Computed values

Compound  Symmetry  Case  Functional  Remark  Electron work function [eV]
MgRh₂  -  film with its surfaces parallel to the (10-10) planes, approximately 13 Å thick, with Cd on the outermost Mg sites  DFT (PBEsol)  -  4.50
trigonal Ti₃WAl₂C₂  P3m1  (11-20) slab, d_slab = 4.5 Å  r2SCAN+SOC  -  3.79
rhombohedral Nb₇Fe₆  R-3m  (10-11) slab, d_slab = 8.4 Å  DFT (PBEsol)  -  4.19
MgSc4AgZn2  R-3m  (11-20) surface, 9.6 Å film  DFT (LDA)  -  3.22
tetragonal NiZnAl₄  I4₁/amd  (110) slab, d_slab = 6.1 Å  DFT (LDA)  -  4.59
hexagonal Sc₄InAl  P-6m2  (11-20) slab, d_slab = 4.9 Å  DFT (r2SCAN)  -  3.52
orthorhombic CaPdCd  Pnma  (010) slab, d_slab = 8.6 Å  HSEsol  -  3.48
TaPt2  Immm  (001) surface, 12.7 Å film  DFT (r2SCAN)  -  5.21
orthorhombic ScZrZn₂  Cmcm  (010) slab, d_slab = 9.3 Å  BEEF-vdW  -  4.05
tetragonal La₂NiAl₄Ge₂  I4/mmm  (101) slab, d_slab = 4.1 Å  DFT (PBEsol)  -  3.43
BaZnAl₃  -  film with its surfaces parallel to the (100) planes, approximately 13 Å thick, with Mg on the outermost Zn sites  DFT (PBEsol)  -  3.57
hexagonal chromium monogermanide  P6/mmm  (10-10) slab, d_slab = 18.6 Å  DFT (r2SCAN)  -  4.44
triclinic TeSeF  P-1  freestanding sheet, layer count 3  DFT (LDA)  doubtful  5.72
FeCo₂B  -  film with its surfaces parallel to the (010) planes, approximately 10 Å thick, with Pd on the outermost Co sites  DFT (r2SCAN)  -  4.40
tetragonal Ca₄YSe₅  I4/m  (110) slab, d_slab = 13.0 Å  DFT (LDA)  -  2.50
Hf2NbGa  P4/mmm  (110) surface, 12.1 Å film  DFT (r2SCAN)  -  4.39
monoclinic CaMn₂Bi₂  P2₁/m  (010) slab, d_slab = 6.1 Å  hybrid DFT (HSE06)  not the ground state; doubtful  3.34
monoclinic Pt₂NiCu₃  C2/m  (110) slab, d_slab = 10.1 Å  vdW-DF-C09  -  4.62
tetragonal RuNbO₄  P-42₁m  (100) slab, d_slab = 4.8 Å  DFT (r2SCAN)  -  5.92
Mn₂FeCo  -  film with its surfaces parallel to the (11-20) planes, approximately 7 Å thick, with Cr on the outermost Mn sites  DFT (r2SCAN)  doubtful  4.03
hexagonal KTl  P6₃/mmc  (11-20) slab, d_slab = 10.7 Å  DFT (PBEsol)  -  2.52
VIr₈  -  film with its surfaces parallel to the (110) planes, film thickness ~11 Å, {100}-oriented with respect to the parent cubic axes  hybrid DFT (HSE06)  -  5.33
MgSc2Au4In  R-3m  (11-20) surface, 4.7 Å film  SOGGA  -  4.14
orthorhombic Mg₂LaPt  Cmcm  (010) slab, d_slab = 5.2 Å  rev-vdW-DF2  -  2.76
Ir₂CoAl  -  film with its surfaces parallel to the (11-20) planes, approximately 8 Å thick, with Ag on the outermost Al sites  hybrid DFT (HSE06)  doubtful  4.61
monoclinic Sr₂Pt₂Sn  C2/c  (100) slab, d_slab = 9.8 Å  vdW-DF-cx  -  2.81
orthorhombic La₃Cu₂Sn₂  Immm  (100) slab, d_slab = 4.4 Å  DFT (r2SCAN)  -  2.85
orthorhombic TaV₅W₆  Immm  (001) slab, d_slab = 13.0 Å  DFT (PBEsol)  -  4.86
tetragonal HfAlC₂  P4/mmm  (110) slab, d_slab = 9.0 Å  DFT (PBEsol)  -  4.32
tetragonal Mn₈Co  I4/mmm  (100) slab, d_slab = 11.0 Å  DFT (PBEsol)  doubtful  4.10
monoclinic Ba₂Cu₄Zn₅  C2/m  (100) slab, d_slab = 15.3 Å  hybrid DFT (HSE06)  -  2.34
tetragonal Nb₄Mo₃Cr  P4/mmm  (110) slab, d_slab = 11.2 Å  DFT (r2SCAN)  -  4.51